InGaZnO4 (amorphous, low density, 5.24 g/cm³), In atom (neighbours O at 2.08, 2.10, 2.21, 2.23, 2.29 and 2.63 Å; nearest metal Zn at 2.89 Å), non-defective cell, melt-quench realization 1 | r²SCAN (remark: not checked against measurements; a learned potential made the glass) | initial-state In 1s core-level binding energy shift relative to the In average in the defect-free film: 0.50 eV